Calculated properties

Vanadium incorporated on the Al sublattice in tetragonal titanium trialuminide (I4/mmm) (lowest-energy inequivalent site, rich limits bounded by the elemental phases or spontaneous vacancy formation, competing compounds not considered) was studied in r2SCAN (remark: not checked against measurements), where its V impurity formation energy in the Ti-rich limit, referenced to bulk V equals 0.17 eV and its V impurity formation energy in the Al-rich limit, referenced to bulk V equals 0.75 eV.